DFT results

Crystal	Functional	Remark	Result
F-43m YPtSb(110) on I4mm Pb2ZrTiO6(100) [perovskite (110)]	r²SCAN+rVV10 with HSE06 band edges	this method missed its lab check	CBM of YPtSb relative to Pb$_2$ZrTiO$_6$ 0.42 eV
I4mm Pb2ZrTiO6(110) [perovskite (100)] on R-3m Cs2O(10-14)	r²SCAN+rVV10 with HSE06 band edges	this method missed its lab check	CBM of Pb$_2$ZrTiO$_6$ relative to Cs$_2$O 0.57 eV
trigonal Si$_3$N$_4$(10$\bar{1}$0)/cubic PbSe(111) heterostructure	r²SCAN+rVV10 with HSE06 band edges	this method missed its lab check	CBM of Si$_3$N$_4$ relative to PbSe 4.30 eV
I-42d MgSiAs2(001) on F-43m AlAs(100), fit 2	hybrid DFT (HSE06)	not checked against measurements	CBM of MgSiAs$_2$ relative to AlAs 0.03 eV
C2/m ZnV2O6(10-1) on P-62m CaAgAs(10-10)	r²SCAN+rVV10 with HSE06 band edges	this method missed its lab check	CBM of ZnV$_2$O$_6$ relative to CaAgAs 0.29 eV
hexagonal K$_3$Bi(10$\bar{1}$0)/orthorhombic SiSe$_2$(110) heterostructure	r²SCAN+rVV10 with HSE06 band edges	this method missed its lab check	CBM of K$_3$Bi relative to SiSe$_2$ -0.13 eV
orthorhombic Bi$_2$SiO$_5$(110)/orthorhombic GdScO$_3$(100) heterostructure	r²SCAN+rVV10 with HSE06 band edges	4f levels left out; this method missed its lab check	CBM of Bi$_2$SiO$_5$ relative to GdScO$_3$ -2.33 eV
cubic PbSe(100)/rhombohedral NiBr$_2$(0001) heterostructure	r²SCAN+rVV10 with HSE06 band edges	this method missed its lab check	CBM of PbSe relative to NiBr$_2$ -0.75 eV
tetragonal CaO$_2$(001)/rhombohedral NaTmS$_2$(0001) heterostructure	r²SCAN+rVV10 with HSE06 band edges	4f levels left out; this method missed its lab check	CBM of CaO$_2$ relative to NaTmS$_2$ -0.47 eV
cubic PbTe(111)/trigonal Mg$_3$Sb$_2$(0001) heterostructure	r²SCAN+rVV10 with HSE06 band edges	this method missed its lab check	CBM of PbTe relative to Mg$_3$Sb$_2$ -0.11 eV
tetragonal Bi$_2$O$_2$Se(112)/γ-Ca$_2$GeO$_4$(100) heterostructure	r²SCAN+rVV10 with HSE06 band edges	-	CBM of Bi$_2$O$_2$Se relative to Ca$_2$GeO$_4$ -2.62 eV
TiO$_2$(112) [I4$_1$/amd]/eulytine-type Bi$_4$Ge$_3$O$_{12}$(100) heterostructure	r²SCAN+rVV10 with HSE06 band edges	this method missed its lab check	CBM of TiO$_2$ relative to Bi$_4$Ge$_3$O$_{12}$ -1.01 eV